bare amorphous InGaZnO4, F atom (bonded to Ga of the surface; F-surface Ga 1.76 Å) of reacted XeF2 (split into Xe (on Zn) and 2 × F (on Ga)), coverage 0.86 per nm² / PBEsol ΔSCF on r2SCAN+rVV10 geometries (remark: not checked against measurements; one small patch, and a learned potential made the glass; other products may be lower) / core-level F 1s binding-energy shift (relative to F bonded to Xe in gaseous XeF2): -1.21 eV